Computed values

compound  symmetry  system  theory  remark  energy of formation [eV per atom]  observed
Ti$_2$S$_3$Te  P3m1, #156  -  DFT (PBE)  doubtful: it includes the strain energy of another functional's geometry  -1.05  -
magnesium zinc oxide MgZnO$_2$  C2/m, #12  -  DFT (PBE)  -  -1.99  -
GeSiSb$_2$Cl$_2$  Pmm2, #25  -  PBE+D3(BJ)  -  0.02  -
zinc-blende scandium nitride  -  -  DFT (PBEsol)  -  -1.73  ScN (Fm-3m): formation enthalpy = -285 kJ/mol (298 K)
CdZnAsCl  P3m1, #156  -  DFT-LDA  doubtful: it includes the strain energy of another functional's geometry  -0.31  -
Ca$_2$Mg$_2$OF$_6$  Pmmn, #59  -  PBE+D3(BJ)  doubtful: it includes the strain energy of another functional's geometry  -3.55  -
SiGe11  P3m1  -  DFT (PBEsol)  -  0.02  -
barium zirconium titanium oxide Ba$_2$ZrTiO$_6$  Amm2, #38  -  SevenNet-l3i5+D3(BJ) (machine-learned potential)  -  -3.25  -
gallium aluminum oxide GaAlO$_3$  R32, #155  -  DFT (PBE)  doubtful: it includes the strain energy of another functional's geometry  -2.35  -
Sc$_3$B$_5$N$_8$  P3m1, #156  -  DFT-LDA  doubtful: it includes the strain energy of another functional's geometry  -0.79  -
Sc$_3$BPb  Pm-3m, #221  -  DFT (PBEsol)  -  -0.55  -
Na$_3$AlSiSe  Ima2, #46  -  PBE+D3  doubtful: it includes the strain energy of another functional's geometry  -0.44  -
In$_2$GaSb$_2$As  Imm2, #44  -  DFT (PBEsol)  -  -0.10  -
MnFe2Ni  C2/m  -  DFT (PBEsol)  doubtful  0.05  -
HfGeO$_4$ (hafnium germanate)  P2/c, #13  -  SevenNet-l3i5+D3(BJ) (machine-learned potential)  -  -2.56  -
Al$_4$P$_3$As  Amm2, #38  -  DFT (PBE)  -  -0.59  -
magnesium cadmium sulfide Mg$_4$CdS$_5$  I-4m2, #119  -  vdW-DF-C09  -  -1.46  -
CrPI  P-6m2  -  rev-vdW-DF2  -  -0.09  -
HfZrGe$_2$O$_8$  I-4, #82  -  SevenNet-0 (machine-learned potential)  -  -2.59  -
tantalum vanadium germanide Ta$_3$V$_7$Ge$_6$  P-62m, #189  -  PET-MAD-S 1.6 (machine-learned potential)  -  -0.39  -
HgMn2SSe2  Imm2  -  DFT (PBE)  -  -0.33  -
magnesium manganese selenide MgMnSe$_2$  P-3m1, #164  -  SCAN  not the ground state; doubtful: it includes the strain energy of another functional's geometry  -1.10  -
barium strontium niobium oxide Ba$_3$SrNb$_2$O$_9$  P-3m1, #164  -  BLYP  doubtful: it includes the strain energy of another functional's geometry  -3.13  -
Ga$_3$AlB$_2$N$_6$  Amm2, #38  -  rev-vdW-DF2  -  -0.24  -
Ti-Nb-Ni-Al compound TiNbNi$_4$Al$_2$  R-3m, #166  -  DFT (r2SCAN)  doubtful: it includes the strain energy of another functional's geometry  -0.54  -
Ni-Rh-Al compound NiRhAl$_2$  P4/mmm, #123  -  DFT (PBEsol)  -  -0.87  -
lead hafnium titanium oxide Pb$_2$HfTiO$_6$  P4/mmm, #123  -  DFT (PBE)  -  -2.40  -
TiSiC$_2$  P3m1, #156  -  DFT (PBEsol)  -  -0.12  -
InGaSe2  -  sheet  MS2  -  -0.53  -
strontium manganese oxide SrMn$_2$O$_4$  C2/c, #15  -  WC  doubtful: it includes the strain energy of another functional's geometry  -2.24  -
infinite-layer CaCoO$_2$  P4/mmm, #123  -  PW91  -  -1.96  -
strontium calcium fluoride SrCaF$_4$  R-3m, #166  -  DFT (PBEsol)  -  -3.95  -